DFT results

According to rev-vdW-DF2, Al(N(CH$_3$)$_2$)/IrAl(110) (Al/Ir-terminated) has a shortest Al-Ir distance (adsorbate Al, surface Ir) of 2.46 Å, a nearest-neighbor distance from adsorbate Al to surface Al of 2.88 Å, a d(Al–N) in the adsorbate of 1.78 Å and a d(C–N) in the adsorbate of 1.45 Å.